rev-vdW-DF2 gives OCHCHCO on the (100) surface of rhodium a nearest-neighbour O_ads–Rh_surf distance of 2.06 Å, a nearest-neighbour C_ads–Rh_surf distance of 2.00 Å, a d_max(O-C) within the adsorbate of 1.34 Å, a longest C–C bond in the adsorbed species of 1.45 Å and a d_max(C-H) within the adsorbate of 1.10 Å.